Calculated properties

crystal & symmetry & system & functional & remark & result \\
\hline
LaYFe2C4 & P1 & 1 + 1 superlattice & HSE06 & - & density of states N(E) averaged over approximately E_F ± 0.4 eV 0.224 states/eV per atom; spin polarization P close to the Fermi level -20.88 %; max. atomic spin moment m_s 2.001 Bohr magnetons \\
YZrNi2Al & Imm2 & - & r²SCAN & - & density of states N(E) averaged over approximately E_F ± 0.4 eV 0.859 states/eV per atom \\
HfCo₂SiGe & #123 & (2,2) superlattice & r²SCAN & - & density of states N(E) averaged over approximately E_F ± 0.4 eV 0.540 states/eV per atom \\
Sr-Au compound Sr₂Au & #225 & - & WC & - & density of states N(E) averaged over approximately E_F ± 0.4 eV 0.945 states/eV per atom \\
Mo₂SiP & #26 & (1,1) superlattice & rMS-RPBEl & doubtful: the average over energy may be far from the value at the Fermi level itself, and can even change the other way & density of states N(E) averaged over approximately E_F ± 0.4 eV 0.504 states/eV per atom \\
Hf-Ti-Pd compound HfTiPd₆ & #123 & (1,1) superlattice & TASK & - & density of states N(E) averaged over approximately E_F ± 0.4 eV 0.636 states/eV per atom \\
B2 PdSc & - & - & WC+SOC & - & density of states N(E) averaged over approximately E_F ± 0.4 eV 0.721 states/eV per atom \\
Zr-Cd compound Zr₃Cd & #223 & - & v2-sregTM & - & density of states N(E) averaged over approximately E_F ± 0.4 eV 1.006 states/eV per atom \\
rock-salt mercury sulfide & - & - & PBEsol & - & density of states N(E) averaged over approximately E_F ± 0.4 eV 0.411 states/eV per atom \\
PdTeSe & #156 & (3,3) superlattice & r2SCAN+D3(BJ)+SOC & - & density of states N(E) averaged over approximately E_F ± 0.4 eV 0.458 states/eV per atom \\
tin lead telluride (SnPbTe₂) & #164 & (3,3) superlattice & r2SCAN+rVV10 & - & density of states N(E) averaged over approximately E_F ± 0.4 eV 0.149 states/eV per atom \\
molybdenum disulphide (MoS₂) & #166 & - & r²SCAN & - & density of states N(E) averaged over approximately E_F ± 0.4 eV 0.438 states/eV per atom \\
zinc chromium tungsten nitride (Zn₂CrWN₄) & #156 & (2,2) superlattice & LDA & - & density of states N(E) averaged over approximately E_F ± 0.4 eV 0.144 states/eV per atom \\
1T-niobium disulfide & - & - & HSE06+D3(BJ) & - & density of states N(E) averaged over approximately E_F ± 0.4 eV 0.431 states/eV per atom \\
NbN & P-62m & - & SCAN+rVV10 & - & density of states N(E) averaged over approximately E_F ± 0.4 eV 0.154 states/eV per atom \\
Cr-Sn compound Cr₃Sn & #194 & - & HSE06 & - & density of states N(E) averaged over approximately E_F ± 0.4 eV 0.404 states/eV per atom \\
ZrTiSSe3 & Cm & - & BEEF-vdW & - & density of states N(E) averaged over approximately E_F ± 0.4 eV 0.230 states/eV per atom \\
Ir2SnPb & P-6m2 & - & SCAN+rVV10 & - & density of states N(E) averaged over approximately E_F ± 0.4 eV 0.500 states/eV per atom \\
Cu₃AsSe₄ & #215 & - & mTASK & - & density of states N(E) averaged over approximately E_F ± 0.4 eV 0.383 states/eV per atom \\
Sc6SiGeS4 & Pmmn & 2 + 2 superlattice & PBEsol & - & density of states N(E) averaged over approximately E_F ± 0.4 eV 0.328 states/eV per atom \\
ZnMgSrBaN & #47 & (1,1) superlattice & PBEsol & - & density of states N(E) averaged over approximately E_F ± 0.4 eV 0.643 states/eV per atom; highest zone-center phonon frequency of the computed cell 583.5 cm⁻¹ \\
indium monotelluride (InTe) & #194 & - & WC & - & density of states N(E) averaged over approximately E_F ± 0.4 eV 0.316 states/eV per atom \\
TaSeS & #160 & (1,1) superlattice & rev-vdW-DF2 & - & density of states N(E) averaged over approximately E_F ± 0.4 eV 0.651 states/eV per atom \\
YLuCr2O8 & Pmma & 2 + 2 superlattice & PBEsol & - & density of states N(E) averaged over approximately E_F ± 0.4 eV 0.414 states/eV per atom; spin polarization P close to the Fermi level 92.69 %; max. atomic spin moment m_s 0.911 Bohr magnetons \\
MoSe2F & R-3m & - & SCAN+rVV10 & doubtful: the cell's symmetry or starting geometry may have kept it from a lower structure & density of states N(E) averaged over approximately E_F ± 0.4 eV 0.508 states/eV per atom \\
Rh6IrPt & P4/mmm & 1 + 1 superlattice & LDA (VWN) & - & density of states N(E) averaged over approximately E_F ± 0.4 eV 1.379 states/eV per atom \\
Nb₂TaSiGe & #26 & (4,4) superlattice & r²SCAN & - & density of states N(E) averaged over approximately E_F ± 0.4 eV 0.505 states/eV per atom \\
Hf-Ni-Cu-Ga compound Hf₂NiCu₃Ga₂ & #156 & - & r²SCAN & - & density of states N(E) averaged over approximately E_F ± 0.4 eV 0.412 states/eV per atom \\
RhLaBN & #129 & - & vdW-DF-cx & - & density of states N(E) averaged over approximately E_F ± 0.4 eV 0.218 states/eV per atom \\
Gd-Sc-Cu compound GdScCu₄ & #53 & (2,2) superlattice & PBEsol & - & density of states N(E) averaged over approximately E_F ± 0.4 eV 0.730 states/eV per atom; spin polarization P close to the Fermi level -6.79 %; max. atomic spin moment m_s 7.020 Bohr magnetons \\
magnesium ruthenium cobalt carbide (MgRu₂CoC) & #123 & - & HSE03 & - & density of states N(E) averaged over approximately E_F ± 0.4 eV 0.487 states/eV per atom \\
hafnium titanium selenide (HfTiSe₃) & #11 & - & TASK & - & density of states N(E) averaged over approximately E_F ± 0.4 eV 0.517 states/eV per atom \\